Simulation summary

HSE06 run on SnPTe3 (space group Pc, monoclinic) finished: calculated min. direct gap = 1.22 eV, calculated E_g^SOC = 1.00 eV, calculated minimum vertical band gap in the presence of SOC = 1.09 eV